Calculated properties

amorphous InGaZnO4 of low density (5.53 g/cm³), Zn atom (neighbours O at 1.90 and 1.96 Å; H at 1.55 Å; nearest metal Zn at 2.98 Å; 1.55 Å from the defect) at an O vacancy holding two H (charge 0; as two H on metals; the missing O was bonded to 3 In and 1 Ga; nearest metals Ga at 1.9 Å, In at 2.3 Å, In at 2.4 Å, In at 2.8 Å and In at 3.6 Å) | r²SCAN ΔSCF (remark: not checked against measurements; a learned potential made the glass; includes a lasting rearrangement of the glass) | ΔE_B(Zn 2p) with respect to the pristine-film Zn average 0.49 eV